Simulation summary

* TaNb$_{2}$C$_{3}$ (100) surface (P4/nmm), slab thickness = 4.7 Å: r²SCAN+SOC density of states within about 0.2 eV of the Fermi level 0.561 states/eV per atom
* Y$_{2}$SiS (110) surface (I4$_{1}$/amd), slab thickness = 9.9 Å: MS-PBEl density of states within about 0.2 eV of the Fermi level 0.425 states/eV per atom
* Pd$_{2}$ZnIn$_{2}$ (100) surface (P4/mbm), slab thickness = 10.3 Å: HSE06 density of states within about 0.2 eV of the Fermi level 0.358 states/eV per atom
* Fe$_{2}$PtNi (11$\bar{2}$0) surface (R$\bar{3}$m), slab thickness = 7.8 Å: HSE06 density of states within about 0.2 eV of the Fermi level 0.265 states/eV per atom, spin polarisation near the Fermi level 18.88 %, largest spin moment on one atom 3.354 μB
* UReB$_{4}$ (010) surface (Cmmm), slab thickness = 13.9 Å: r2SCAN density of states within about 0.2 eV of the Fermi level 0.614 states/eV per atom
* Y5CuIn4 (P4/mmm): WC density of states within about 0.2 eV of the Fermi level 0.723 states/eV per atom
* Au$_{4}$Ag$_{3}$ (Immm): MS-PBEl density of states within about 0.2 eV of the Fermi level 0.244 states/eV per atom
* NbWMo (001) surface (C2/m), slab thickness = 9.0 Å: HSE06 density of states within about 0.2 eV of the Fermi level 0.534 states/eV per atom
* FeCo$_{4}$Al$_{5}$ (110) surface (P4/mmm), slab thickness = 8.0 Å: r2SCAN density of states within about 0.2 eV of the Fermi level 0.397 states/eV per atom, spin polarisation near the Fermi level -2.16 %, largest spin moment on one atom 2.644 μB
* Ti$_{2}$Nb$_{2}$CN$_{3}$ (110) surface (P4/mmm), slab thickness = 8.6 Å: r²SCAN+D3(BJ) density of states within about 0.2 eV of the Fermi level 0.418 states/eV per atom
* TiVAl$_{2}$ (110) surface (P4/mmm), slab thickness = 7.7 Å: HSEsol density of states within about 0.2 eV of the Fermi level 0.457 states/eV per atom
* YZrCo$_{2}$ (P4/mmm): r2SCAN density of states within about 0.2 eV of the Fermi level 0.440 states/eV per atom, spin polarisation near the Fermi level 46.91 %, largest spin moment on one atom 1.234 μB